DFT results

formula & method & remark & result \\
\hline
TaN(100) (Fm$\bar{3}$m) on MgO(100) (Fm$\bar{3}$m) & r2SCAN+rVV10 with HSE06 band edges & this method failed a lab check: a barrier's change between two metals on one substrate & n-type SBH 2.71 eV; p-type SBH 3.99 eV \\
P42/mnm RuO2(100) on I41/amd ZrSiO4(110), fit 2 & r2SCAN+rVV10 with HSE06 band edges & this method failed a lab check: a barrier's change between two metals on one substrate & n-type SBH 3.46 eV; p-type SBH 3.03 eV \\
ZrTe$_2$(0001) (P$\bar{3}$m1) on SnS$_2$(0001) (P$\bar{3}$m1) & r2SCAN+rVV10 with HSE06 band edges & this method failed a lab check: a barrier's change between two metals on one substrate & n-type SBH 0.303 eV; p-type SBH 1.98 eV \\
NiAs–In$_2$AsP(110) interface & r2SCAN with HSE06 band edges & this method failed a lab check: a barrier's change between two contacts on one III–V crystal; this method failed a lab check: a barrier's change between two nitrides or other such compounds on Si or Ge & n-type SBH -0.125 eV; p-type SBH 0.875 eV \\
P6/mmm NbAu2(10-11) on P63mc AlN(10-10) & r2SCAN+rVV10 with HSE06 band edges & this method failed a lab check: a barrier's change between two metals on one substrate & n-type SBH 2.91 eV; p-type SBH 2.74 eV \\
Rh(001)/AlF$_3$(01$\bar{1}$2) interface & r2SCAN+rVV10 with HSE06 band edges & - & n-type SBH 2.45 eV \\
Pt(111)/TeO$_2$(101) interface & r2SCAN+rVV10 with HSE06 band edges & - & n-type SBH 2.14 eV \\
Ru$_2$Si–InAs(001) interface & r2SCAN with HSE06 band edges & this method failed a lab check: a barrier's change between two contacts on one III–V crystal; this method failed a lab check: a barrier's change between two nitrides or other such compounds on Si or Ge & n-type SBH -0.530 eV; p-type SBH 0.779 eV \\
In(110) (I4/mmm) on ScNbO$_4$(110) (P2/c), fit 2 & r2SCAN+rVV10 with HSE06 band edges & this method failed a lab check: a barrier's change between two metals on one substrate & n-type SBH 0.933 eV; p-type SBH 4.20 eV \\
Pm-3m YMg(100) on P63mc ZnO(11-20) & r2SCAN+rVV10 with HSE06 band edges & this method failed a lab check: a barrier's change between two metals on one substrate & n-type SBH -0.0107 eV; p-type SBH 2.53 eV \\
ZrTe$_2$(0001) (P$\bar{3}$m1) on HgF$_2$(111) (Fm$\bar{3}$m) & r2SCAN+rVV10 with HSE06 band edges & this method failed a lab check: a barrier's change between two metals on one substrate & n-type SBH 0.196 eV; p-type SBH 2.29 eV \\
VN–InAs(001) interface & r2SCAN with HSE06 band edges & this method failed a lab check: a barrier's change between two contacts on one III–V crystal; this method failed a lab check: a barrier's change between two nitrides or other such compounds on Si or Ge & n-type SBH -0.464 eV; p-type SBH 0.713 eV \\
Bi(01$\bar{1}$2) (R$\bar{3}$m) on AlGaN$_2$(100) (Pmc2$_1$) [wurtzite (11-20)] & r2SCAN+rVV10 with HSE06 band edges & this method failed a lab check: a barrier's change between two metals on one substrate & n-type SBH 2.04 eV; p-type SBH 2.35 eV \\
amorphous Si0.6Y0.4O1.31N0.33 on 4H-SiC & r2SCAN with hybrid band edges & a learned potential made the glass; this method failed a lab check: barrier for electrons & barrier height for electrons going from 4H-SiC to Si$_{0.6}$Y$_{0.4}$O$_{1.31}$N$_{0.33}$ 1.51 eV \\
Fm-3m Al(110) on R-3m BaGeF6(11-20), fit 3 & r2SCAN+rVV10 with HSE06 band edges & this method failed a lab check: a barrier's change between two metals on one substrate & n-type SBH 1.18 eV; p-type SBH 7.38 eV \\
Cr$_3$Si–BeTe(001) interface & r2SCAN with HSE06 band edges & this method failed a lab check: a barrier's change between two contacts on one III–V crystal; this method failed a lab check: a barrier's change between two nitrides or other such compounds on Si or Ge & n-type SBH 2.30 eV; p-type SBH 0.104 eV \\